the gas-phase reaction SiH3F → SiHF + H2 was studied in transition-state theory on ωB97M-V//PBE0-D3(BJ) with Lindemann falloff (remark: this method missed its lab check on main-group rates), where its log10 of the rate constant in s⁻¹ (300 °C, in 100 Pa of N2) equals -12.5. gaseous Si(OH)2 was studied in PBE0-D3(BJ), where its shortest Si-O distance (centre to ligand) equals 1.642 Å, its longest Si-O distance (centre to ligand) equals 1.663 Å, its intrinsic atomic orbital charge on the central Si equals 0.90 e and its Bader charge on the central Si equals 1.66 e. Within HSE06, O vacancy in the vicinity of the a-InGaZnO₄/a-HfO₂ interface (d = 2.7 Å from interface 1 into a-InGaZnO₄, first shell 1 Ga / 1 In / 1 Zn) (remark: one site in one model; one charge is only metastable; the glass itself may hold the carrier; a lower structure may be missing; this method missed its lab check) is found to have a transition level above valence band of amorphous HfO2 (+2/0) of 2.47 eV and a transition level below conduction band of amorphous HfO2 (+2/0) of 3.08 eV. the third transition state in the aqueous cleavage of the B-O bond of B(OH)2-OSi(OH)3 (a cluster model of borosilicate glass) by HF2⁻ with NH4⁺ (3 further explicit waters, etchant at 1 mol/L, its parts already together, associative path; at this point: B-O breaks) was studied in B3LYP-D4/C-PCM, where its B-O distance (bond to the leaving group) equals 1.972 Å and its magnitude of the imaginary frequency equals 191 cm-1. Within transition-state theory on r2SCAN+rVV10 (no better than guessing on published processes), the initial uptake of TaCl5 with no inhibitor on bare W(110) surface relative to amorphous SiO₂ with 4.1 OH nm⁻² (precursor partial pressure 10 Pa) (remark: this method missed its lab check on sticking probabilities; first steps on ideal surfaces, not a film's selectivity; one patch of a glass that a learned potential made; the slab has a lower form; this approach missed its lab check on selectivity; uptake on W(110) may be too high) is found to have a log10 of the uptake rate on W(110) over that on SiO2 (250 °C) of 0.0, a log10 of the uptake rate on W(110) over that on SiO2 (400 °C) of 0.2 and a log10 of the uptake rate on W(110) over that on SiO2 (550 °C) of 0.4. the silicon nitride cluster model Si(NH₂)₃-NHSi(NH₂)₃ at the first transition state of its H₃PO₄-facilitated Si–N hydrolysis in water (3 further explicit waters, etchant at 1 mol/L, associative path; at this point: Si-O forms) was studied in B3LYP-D4/C-PCM, where its Si-N distance (bond to the leaving group) equals 1.722 Å, its magnitude of the imaginary frequency equals 122 cm-1, its Si-O distance (forming bond) equals 2.336 Å and its angle between the forming bond and the bond to the leaving group equals 84 degrees. hcp Mg [P63/mmc] was studied in HSE06 (remark: not checked against measurements), where its ballistic conductance per area (across the (0001) plane) equals 0.738 ×10¹⁵ S/m², its ballistic conductance per area (across the (10-10) plane) equals 0.698 ×10¹⁵ S/m², its ballistic conductance per area (across the (11-20) plane) equals 0.708 ×10¹⁵ S/m², its ballistic conductance per area (across the (10-11) plane) equals 0.724 ×10¹⁵ S/m² and its ballistic conductance per area (mean over all planes) equals 0.733 ×10¹⁵ S/m². beta-MoB ((001) surface orientation, [100] transport direction, no grain boundaries, purely diffuse surface scattering) was studied in r2SCAN + a Boltzmann size-effect model (remark: not checked against measurements; its bulk resistivity comes from a calculation that missed its lab check), where its square-wire resistivity at 295 K (5 nm wide) equals 37.9 μΩ cm, its square-wire resistivity at 295 K (10 nm wide) equals 26.8 μΩ cm and its square-wire resistivity at 295 K (20 nm wide) equals 21.3 μΩ cm. Within r2SCAN+rVV10, SiMe3(NEt2) adsorbed on bare Ru(0001) (adsorbed as the whole molecule, 0.99 per square nanometre) (remark: this method missed its lab check) is found to have an adsorption energy (negative if bound) of -1.35 eV. A silicon–nitrogen defect pair (Si_{In}–N_{O}) in bixbyite In₂O₃ [#206] (charge 0, C1 symmetry, local vibrational mode: the 2nd highest of 7 found about its light atoms, mainly a stretch of O-Si) was studied in r2SCAN (remark: its lab check passed, but had no case like this; the structure may be metastable in r2SCAN), where its isotope shift of the harmonic wavenumber (³⁰Si in place of ²⁸Si at the defect's Si) equals -5.9 cm-1. a polar Pca2_1 Hf₀.₅Zr₀.₅O₂(001) slab between the (110) faces of two molybdenum electrodes shorted together (8 cation planes thick, ordered alloy, bcc Mo strained to fit the film, abrupt single-domain model, polarization counted from cubic fluorite, with 1/2 O removed and 1/2 N added for each outermost cation at its top interface, at the top electrode) was studied in r2SCAN+rVV10 (remark: this method missed its lab check; includes any change in the interface's bonding), where its change in the electron barrier on polarization switching (pointing away from the electrode minus toward it) equals 0.17 eV, its change in the electron barrier on polarization switching (pointing away from the electrode minus toward it, scaled to a thick film) equals 0.18 eV and its effective screening length equals 0.014 Å. A carbon–carbon defect pair (C_{Si}–C_{N}) in beta-Si₃N₄ (defect charge +2, S = 1/2, N position (3 × Si, d_avg = 1.73 Å), ~Cs point symmetry) was studied in r2SCAN on HSE06 geometries, where its net spin on all the C atoms equals 0.76 electrons, its net spin on all the N atoms equals 0.19 electrons and its net spin on all the Si atoms equals 0.05 electrons.